Calculated properties

Formula, Symmetry, Theory, Result, experiment
Mo1 N4 Sr3, C2/c, DFT-r2SCAN, calculated dE_g^dir/d ln V -1.42 eV; K 73.9 GPa, -
Bi1 Lu1 O4, P2₁/c, DFT-r2SCAN, calculated dE_g^dir/d ln V 0.54 eV; K 95.4 GPa, -
Au1 La1 S2, Pbcm, DFT-r2SCAN, calculated dE_g^dir/d ln V 5.80 eV; K 49.6 GPa, -
Cu3 Se3 Y1, R3̄, DFT-r2SCAN, calculated dE_g^dir/d ln V -2.70 eV; K 67.2 GPa, -
Au1 Sb1 Se1, C2/c, r2SCAN+rVV10, calculated dE_g^dir/d ln V 2.00 eV; K 38.4 GPa, -
F1 La3 Mo4 O16, P1̄, DFT-r2SCAN, calculated dE_g^dir/d ln V -0.18 eV; K 63.7 GPa, -
O12 Sn1 V4, C2, DFT-r2SCAN, calculated dE_g^dir/d ln V 1.08 eV; K 44.0 GPa, -
C₂₄H₃₀CdN₄O₁₀S₂, C2, r2SCAN+rVV10, calculated dE_g^dir/d ln V -0.11 eV; K 14.9 GPa, -
Ba1 C4 O12 Zn3, R32, DFT-r2SCAN, calculated dE_g^dir/d ln V -3.90 eV; K 103 GPa, -
Ba4 Mn2 O10 Pt1, Cmce, r2SCAN+U, calculated dE_g^dir/d ln V -1.65 eV; volume scaling exponent of the magnetic moment 0.37; K 105 GPa, -
Cu1 Sb1 Se3 Sn1, P2₁/m, r2SCAN+rVV10, calculated dE_g^dir/d ln V 2.22 eV; K 28.6 GPa, -
Ag1 Br6 Cs2 Y1, Fm3̄m, r2SCAN+rVV10, calculated dE_g^dir/d ln V 2.02 eV; K 27.7 GPa, -
Al2 Ge1 La6 S14, P3, DFT-r2SCAN, calculated dE_g^dir/d ln V 0.64 eV; K 60.5 GPa, -
Cu2 O4 Sr1, I4₁/a, DFT-r2SCAN, calculated dE_g^dir/d ln V -2.50 eV; K 116 GPa, -
C₁₃H₉CdN₅S₅, P1̄, r2SCAN+rVV10, calculated dE_g^dir/d ln V -0.49 eV; K 9.8 GPa, -
N2 Nb1 O2 Ta1, C2/m, DFT-r2SCAN, calculated dE_g^dir/d ln V -2.04 eV; K 220 GPa, -
Ba3ZnB5O10(PO4), Pmn21, DFT-r2SCAN, calculated dE_g^dir/d ln V -5.49 eV; K 80.3 GPa, -
Cu1 H12 I4 N4, C2/m, r2SCAN+rVV10, calculated dE_g^dir/d ln V 1.82 eV; volume scaling exponent of the magnetic moment 0.01; K 15.2 GPa, -
SnPTe3, Pc, r2SCAN+rVV10, calculated dE_g^dir/d ln V 1.80 eV; K 20.5 GPa, -
Ca(BH4)2, P42/m, DFT-r2SCAN, calculated dE_g^dir/d ln V -0.07 eV; K 19.1 GPa, -
AgVO₃·H₂O, Pnma, r2SCAN+rVV10, calculated dE_g^dir/d ln V 0.31 eV; K 22.0 GPa, -
hexagonal indium zinc sulfide, P3̄m1, r2SCAN+rVV10, calculated dE_g^dir/d ln V -0.50 eV; K 33.8 GPa, -
calcite-type FeBO3, R-3c, r2SCAN+U, calculated dE_g^dir/d ln V -2.29 eV; volume scaling exponent of the magnetic moment 0.09; K 190 GPa, "bulk modulus 223.5 GPa (trigonal, 298 K, adiabatic, Hill average from measured single-crystal stiffnesses, Brillouin scattering)"
strontium hydride iodide, P4/nmm, r2SCAN+rVV10, calculated dE_g^dir/d ln V 4.26 eV; K 16.5 GPa, -